Calculated properties

Boltzmann equation in r2SCAN+rVV10 gives NbV3O4(AsO4)4 in P4 (temperature: 300) a r2SCAN BTE lattice thermal conductivity at room temperature, averaged over x, y and z of 7.00 W/mK, a lowest directional κL at room temperature (r2SCAN+vdW) of 3.24 W/mK, a ratio of largest to smallest principal lattice thermal conductivity at room temperature from the phonon Boltzmann equation at the r²SCAN level of 2.74, a r2SCAN+vdW average phonon linewidth-to-frequency ratio at room temperature of 1.5 % and a fraction of the phonon thermal conductivity carried by interband tunneling at room temperature (r2SCAN BTE) of 7.02 %.
Boltzmann equation in r2SCAN+rVV10 gives monoclinic gold sulfide (AuS) in C2/m (temperature: 300) a r2SCAN BTE lattice thermal conductivity at room temperature, averaged over x, y and z of 13.38 W/mK, a lowest directional κL at room temperature (r2SCAN, phonon BTE) of 2.01 W/mK, a ratio of largest to smallest principal lattice thermal conductivity at room temperature from the phonon Boltzmann equation at the r²SCAN level of 13.80, a mean ratio of phonon line width to phonon frequency at room temperature (DFT-BTE, r2SCAN) of 0.61 % and a fraction of the phonon thermal conductivity carried by interband tunneling at room temperature (r2SCAN BTE) of 0.30 %.
Boltzmann equation in r2SCAN gives monoclinic HgCu2SiTe2S2 in C2 a r2SCAN BTE lattice thermal conductivity at room temperature, averaged over x, y and z of 1.39 W/mK, a lowest directional κL at room temperature (r2SCAN, phonon BTE) of 1.07 W/mK, a ratio of largest to smallest principal lattice thermal conductivity at room temperature from the phonon Boltzmann equation at the r²SCAN level of 1.48, a mean ratio of phonon line width to phonon frequency at room temperature (DFT-BTE, r2SCAN) of 3.30 % and a fraction of the phonon thermal conductivity carried by interband tunneling at room temperature (r2SCAN BTE) of 5.08 %.
Boltzmann equation in r2SCAN gives ZrSn2O6 in Pnnm (temperature: 300) a r2SCAN BTE lattice thermal conductivity at room temperature, averaged over x, y and z of 26.81 W/mK, a smallest principal value of the lattice thermal conductivity tensor at room temperature calculated with the r²SCAN functional of 19.4 W/mK, a ratio of largest to smallest principal lattice thermal conductivity at room temperature from the phonon Boltzmann equation at the r²SCAN level of 1.93, a mean ratio of phonon line width to phonon frequency at room temperature (DFT-BTE, r2SCAN) of 1.10 % and a fraction of the phonon thermal conductivity carried by interband tunneling at room temperature (r2SCAN BTE) of 3.00 %.